{"formula": "CH3CH(CH3)OH(ads) → CH3CH(CH3)O(ads) + H(ads) on Ru(0001) with 0.6 nm⁻² of preadsorbed para-cymene", "case": "1.59 nm² cell, cymene: p-cymene", "xc": "rev-vdW-DF2", "remark": "this method missed its lab check on clean surfaces' barriers", "activation barrier from the adsorbed reactant [eV]": 0.65}
{"formula": "reaction HfCp(NH)Cl2* → HfCpCl2* + NH* on Hf/N-terminated HfN(100)", "xc": "optB88-vdW//rev-vdW-DF2", "remark": "the same calculation in rev-vdW-DF2 missed its lab check", "activation barrier from the adsorbed reactant [eV]": 1.55}
{"formula": "the reaction HI* → H* + I* on Mo(110) precovered with 4.5 N(CH3)2 per nm²", "case": "1.12 nm² cell", "xc": "RPBE//rev-vdW-DF2", "remark": "the layer rearranges into a higher form than its reference, and a lower one may exist; the saddle is mainly another motion than the bond's breaking; the reactant is unbound in this method, so this means little", "activation barrier from the adsorbed reactant [eV]": 0.29}
{"formula": "reaction Rh(acac)(cod)* → Rh(acac)* + cod* on Rh(111) precovered with 5.7 NH per nm²", "case": "1.57 nm² cell, acac: acetylacetonate, cod: 1,5-cyclooctadiene", "xc": "rev-vdW-DF2", "remark": "this method missed its lab check on clean surfaces' barriers; only an estimate, as no saddle converged", "activation barrier from the adsorbed reactant [eV]": 2.01}